| crystal | case | theory | remark | result |
|---|---|---|---|---|
| amorphous HfO$_2$ with 6.7 OH per 100 Å² of surface | reaction HfCl4 → HfCl3* + Cl* at a full inhibitor layer of butyl(dimethylamino)dimethylsilane (bound by SiMe2(nBu)(NMe2) + H* → SiC6H15* + C2H7N; 2.5 per nm²), 1.19 nm² cell, gas at 10 Pa | transition-state theory on rev-vdW-DF2//r2SCAN+rVV10 | not checked against measurements; from a constrained structure, not a true saddle; one patch of a glass that a learned potential made; the top may be a constrained point on the way into the layer; the top of the way in, as none of the reaction's own was located; with estimated vibrations | Arrhenius activation energy referenced to the adsorbed state at 250 °C 1.53 eV; log10 of the surface reaction rate constant relative to the adsorbed state, k in s⁻¹, T = 250 °C -3.8; log10 of the reaction probability per surface collision at 250 °C -16.9 |
| clean TiN(100) | reaction Mo(CO)6 → Mo(CO)5* + CO* at a full inhibitor layer of benzenethiol (bound by PhSH → C6H5S* + ½ H2; 2.8 per nm²), less one molecule per cell,, 1.78 nm² cell, gas at 10 Pa | transition-state theory on r2SCAN+rVV10 | not checked against measurements; its electronic state is in doubt; the inhibitors move aside, over an unknown barrier; with estimated vibrations | Arrhenius activation energy referenced to the adsorbed state at 250 °C 1.00 eV; log10 of the prefactor of the reaction from the adsorbed state in s⁻¹ at 250 °C 13.1; log10 of the surface reaction rate constant relative to the adsorbed state, k in s⁻¹, T = 250 °C 3.5; log10 of forward reaction events per site per second at 250 °C, disregarding the reverse reaction -1.8 |
| amorphous SiO$_2$ with 4.1 OH per 100 Å² of surface | reaction O-H* + MoO2Cl2 → O-MoO2Cl* + HCl at a full inhibitor layer of benzoic acid (bound by PhCOOH + OH* → C7H5O2* + H2O; 3.4 per nm²), less one molecule per cell,, 1.45 nm² cell, gas at 10 Pa | transition-state theory on r2SCAN+rVV10 | not checked against measurements; one patch of a glass that a learned potential made; the slab has a lower form; with estimated vibrations | Arrhenius activation energy referenced to the adsorbed state at 400 °C 0.99 eV |